Calculated properties

* Ge4SeS3 [P-1], Sc on Ge's site, an ordered alloy, on the 2i site with 3 S neighbours at a mean 2.44 Å: HSE distance between Sc and its nearest neighbor S in the +1 charge state 2.49 angstrom, Sc dopant offset from the lattice site at q = +1 0.38 angstrom, distance between Sc and its nearest neighbor S in the 0 charge state 2.54 angstrom, Sc dopant offset from the lattice site at q = 0 0.48 angstrom
* Zn4SeS3 [P-43m], Sc on the Zn site, chemically ordered alloy: HSE (remark: this charge state isn't settled) distance between Sc and its nearest neighbor S in the +1 charge state 2.43 angstrom, Sc dopant offset from the lattice site at q = +1 0.04 angstrom, distance between Sc and its nearest neighbor S in the -1 charge state 2.46 angstrom, Sc dopant offset from the lattice site at q = -1 0.35 angstrom